First-principles data

DFT (r2SCAN) predicts that rhombohedral Ga₃AlN₃P in #160 has a cell volume per atom of 13.2 A^3/atom.